Within r²SCAN, lanthanum nickel iridium germanide (La2Ni3IrGe4) (P-4m2) is found to have a magnetic moment of 0.06 Bohr magnetons per atom.

Zn3V4(PO4)6 (P-1) was studied in r²SCAN+U, where its magnetic moment equals 0.00 Bohr magnetons per atom.